Calculated properties

Compound  Symmetry  Case  Method  Remark  Result
amorphous In-Ga-Zn oxide (In:Ga:Zn = 3:1:1)  -  In atom (with a share of the trapped electrons; neighbours O at 2.17, 2.18, 2.30 and 2.35 Å; nearest metal In at 2.87 Å; 4.0 Å from the defect) at interstitial H (charge -1; as a hydroxyl; nearest metals Ga at 2.4 Å, Ga at 2.4 Å, In at 3.0 Å, In at 3.0 Å and Zn at 3.3 Å)  LAK on r2SCAN geometries  such values missed their lab check, which had only other elements; a learned potential made the glass; metals trap two of the electrons, and in HSE06 such forms are almost never as stable as charge +1; includes a lasting rearrangement of the glass  ¹¹⁵In C_Q -371 MHz; electric field gradient asymmetry parameter 0.26
amorphous Ga-Zn-O with Ga:Zn = 1:2  -  Zn atom (bonded to 4 O; 2.06 Å from the defect) at an O vacancy (charge +2; the missing O was bonded to 1 Ga and 2 Zn; nearest metals Zn at 2.1 Å, Zn at 2.1 Å, Ga at 2.5 Å, Zn at 2.9 Å and Zn at 3.3 Å)  DFT-r2SCAN  such values missed their lab check; a learned potential made the glass; includes a lasting rearrangement of the glass  ⁶⁷Zn quadrupole coupling constant (C_Q) 16.2 MHz; electric field gradient asymmetry parameter 0.34
fluorine ingress at the (100) face of molybdenum  -  from the most stable adsorbed state of F to its most stable absorbed state at depth ≤ 2.15 Å, at 1.3 atoms/nm²  BEEF-vdW + harmonic transition-state theory on rescaled rev-vdW-DF2 geometries and vibrations  not checked against measurements  log₁₀ k (T = 200 °C, k in s⁻¹) -48.6; log₁₀ k (T = 300 °C, k in s⁻¹) -38.0; log₁₀ k (T = 400 °C, k in s⁻¹) -30.6
α-quartz SiO2  P3221  As on Si's site next to C on O's site, net spin 1 μB at charge 0 and 0 μB at charge -1  DFT-HSE06  it has rearranged away from the named sites; such energies were too low in their lab check  vertical emission energy for radiative capture of an electron by the defect in charge state 0 1.34 eV; vertical absorption energy for exciting an electron from the defect at charge -1 to the conduction band 3.78 eV; Eem^vert (h⁺ capture, initial q = -1) 4.04 eV; vertical optical transition energy for hole ionization at q = 0 6.49 eV